Compound	Space group	System	Theory	Remark	Result	measured
Ag$_{6}$GaZn	P$\bar{6}$m2	external pressure of 3 GPa	DFT (PBEsol)	doubtful: the k-mesh, or the interpolation on it, may be too coarse	density of states within about 0.2 eV of the Fermi level 0.275 states/eV per atom	-
Hf$_{3}$Mn$_{2}$Pd	P4/mmm	-	AM05	doubtful: the average over energy may be far from the value at the Fermi level itself, and can even change the other way	density of states within about 0.2 eV of the Fermi level 0.567 states/eV per atom	-
MoPtRh$_{2}$	Pmm2	+2.25% [010] uniaxial strain, lateral dimensions fixed	DFT (PBEsol)	-	density of states within about 0.2 eV of the Fermi level 1.086 states/eV per atom; mean Fermi velocity 3.520 10⁵ m/s; energy relative to the unstrained cell 10.87 meV/atom; uniaxial stress, positive in tension 10.73 GPa	-
Y5As4Te	Immm	on the lattice of Sc5As4Te	DFT (PBEsol)	-	density of states within about 0.2 eV of the Fermi level 0.162 states/eV per atom	-
SZr$_{2}$	P6$_{3}$/mmc	external pressure of 5 GPa	HSE06 hybrid DFT	-	density of states within about 0.2 eV of the Fermi level 0.296 states/eV per atom	-
HfZrI4Cl2	C2	+2% biaxial strain in the (001) plane, other dimensions held	optB88-vdW	doubtful	density of states within about 0.2 eV of the Fermi level 0.516 states/eV per atom	-
Al$_{5}$CoMn$_{4}$	P4/mmm	(001) biaxial strain, ε = -0.5%	WC	-	density of states within about 0.2 eV of the Fermi level 0.484 states/eV per atom; spin polarisation near the Fermi level -29.35 %; largest spin moment on one atom 2.415 μB	-
Fe$_{3}$NiPt$_{2}$	C2/m	external pressure of 9 GPa	HSE06 hybrid DFT	-	density of states within about 0.2 eV of the Fermi level 0.409 states/eV per atom; spin polarisation near the Fermi level -36.84 %; largest spin moment on one atom 3.322 μB	-
C$_{2}$Nb$_{2}$SiTa$_{2}$	R3m	+2.4% (0001) biaxial strain, out-of-plane dimension fixed	r2SCAN meta-GGA	-	density of states within about 0.2 eV of the Fermi level 0.596 states/eV per atom; mean in-plane stress, positive in tension 10.44 GPa	-
LaMgGa4	P6/mmm	-	SCAN+rVV10	doubtful	density of states within about 0.2 eV of the Fermi level 0.370 states/eV per atom	-
Cd$_{2}$CuV	P4/mmm	in the VCuGa$_{2}$ lattice	N12	-	density of states within about 0.2 eV of the Fermi level 0.876 states/eV per atom; mean Fermi velocity 2.652 10⁵ m/s; spin polarisation near the Fermi level -32.52 %; largest spin moment on one atom 0.789 μB; Poisson's ratio (Hill average) 0.376; longitudinal speed of sound in a polycrystal 5.894 km/s	-
PdSn4	Ccce	+3% biaxial strain in the (001) plane, other dimensions held	DFT-LDA	doubtful	density of states within about 0.2 eV of the Fermi level 0.448 states/eV per atom	-
PtSe$_{3}$TeZr	Pm	under uniaxial strain of -1.5% in the [001] direction	r2SCAN+rVV10	-	density of states within about 0.2 eV of the Fermi level 0.115 states/eV per atom; energy relative to the unstrained cell 1.456 meV/atom; uniaxial stress, positive in tension -1.264 GPa	-
NiTi$_{2}$Zn$_{5}$	I4/mmm	+1% (110) biaxial strain, out-of-plane dimension fixed	r2SCAN meta-GGA	-	density of states within about 0.2 eV of the Fermi level 0.662 states/eV per atom; energy relative to the unstrained cell 2.241 meV/atom; mean in-plane stress, positive in tension 2.544 GPa	-
MnTe (manganese telluride)	P4/nmm	in the CoTe lattice	rev-vdW-DF2	-	density of states within about 0.2 eV of the Fermi level 0.801 states/eV per atom; mean Fermi velocity 2.670 10⁵ m/s; spin polarisation near the Fermi level 23.26 %; largest spin moment on one atom 1.717 μB	unstrained MnTe (NiAs type, P63/mmc): ordered moment 5 μB (for Mn)
Mo$_{3}$Nb$_{3}$W	Fmm2	-	optB88-vdW	-	density of states within about 0.2 eV of the Fermi level 0.617 states/eV per atom	-
Re1 S4 V1	Cm, no. 8	at 4 GPa	rVV10	-	density of states within about 0.2 eV of the Fermi level 0.399 states/eV per atom	-
Mo$_{2}$Zr Laves phase	-	-	WC	-	density of states within about 0.2 eV of the Fermi level 0.561 states/eV per atom	-
Ca2Mo2NO5	P4/mmm	on the lattice of Sr2Mo2NO5	r2SCAN+rVV10	-	density of states within about 0.2 eV of the Fermi level 0.243 states/eV per atom	-
CoFe$_{5}$	Amm2	under uniaxial strain of +2.4% in the [100] direction	DFT-LDA	-	density of states within about 0.2 eV of the Fermi level 1.359 states/eV per atom; spin polarisation near the Fermi level 1.41 %; largest spin moment on one atom 0.225 μB	-
HfPdSb	P$\bar{6}$2m	+1% (0001) biaxial strain, out-of-plane dimension fixed	rMS-RPBEl	-	density of states within about 0.2 eV of the Fermi level 0.732 states/eV per atom; energy relative to the unstrained cell 3.284 meV/atom; mean in-plane stress, positive in tension 2.797 GPa	-
Ti2MnPt2CoAl2	P-4m2	-	N12	-	density of states within about 0.2 eV of the Fermi level 0.651 states/eV per atom; spin polarisation near the Fermi level -17.73 %; largest spin moment on one atom 0.912 μB	-
HgSSn	Cmcm	external pressure of 1.5 GPa	MS-B86bl	-	density of states within about 0.2 eV of the Fermi level 0.098 states/eV per atom	-
Al$_{3}$Si$_{2}$Y$_{2}$	C2/m	(100) biaxial strain, ε = -3.6%	HSE06 hybrid DFT	-	density of states within about 0.2 eV of the Fermi level 0.248 states/eV per atom	-
hexagonal close-packed niobium	-	-	r2SCAN meta-GGA	-	density of states within about 0.2 eV of the Fermi level 1.310 states/eV per atom; mean Fermi velocity 5.151 10⁵ m/s	-
MoTa$_{5}$W$_{4}$	P4/mmm	under uniaxial strain of +1.5% in the [110] direction	HSE06 hybrid DFT	-	density of states within about 0.2 eV of the Fermi level 0.611 states/eV per atom; energy relative to the unstrained cell 2.365 meV/atom; uniaxial stress, positive in tension 2.670 GPa	-
CrNiPd$_{6}$	P4/mmm	-	DFT (PBEsol)	not the ground state; doubtful	density of states within about 0.2 eV of the Fermi level 1.575 states/eV per atom; spin polarisation near the Fermi level 46.82 %; shear modulus (Hill average) 74.53 GPa; Young's modulus (Hill average) 198.5 GPa; elastic constant C11 321.0 GPa; elastic constant C12 108.4 GPa	-
Ir3Co4Ru	Cm	-	DFT (PBEsol)	-	density of states within about 0.2 eV of the Fermi level 1.323 states/eV per atom; spin polarisation near the Fermi level 3.38 %; largest spin moment on one atom 0.818 μB	-
BaTiSe$_{3}$ (barium titanium selenide)	P6$_{3}$/mmc	-	LAK	doubtful	density of states within about 0.2 eV of the Fermi level 0.196 states/eV per atom	-
AlB$_{2}$ (aluminum diboride)	P6/mmm	-	PBEsol+SOC	-	density of states within about 0.2 eV of the Fermi level 0.125 states/eV per atom	-
VPd3	Pm-3m	+1.5% uniaxial strain along [001]	DFT (PBEsol)	-	density of states within about 0.2 eV of the Fermi level 1.164 states/eV per atom; spin polarisation near the Fermi level 88.50 %; largest spin moment on one atom 1.314 μB; energy relative to the unstrained cell 1.778 meV/atom; uniaxial stress, positive in tension 2.695 GPa	-
CaAuZn3	I4mm	-	r2SCAN meta-GGA	-	density of states within about 0.2 eV of the Fermi level 0.452 states/eV per atom	-